DFT results

amorphous HfO2 with 6.7 OH per nm², H2O adsorbed on a full inhibitor layer of trimethoxy(phenyl)silane (bound by SiPh(OMe)3 + H* → SiC8H11O2* + CH4O; 2.5 per nm²), 1.19 nm² cell, gas at 10 Pa / transition-state theory on optB88-vdW//r2SCAN+rVV10 (remark: r2SCAN+rVV10 missed its lab check on layers' densities and losses; one patch of a glass that a learned potential made) / log10 of the equilibrium fractional coverage by the intact molecule, ignoring reactions (250 °C) -6.6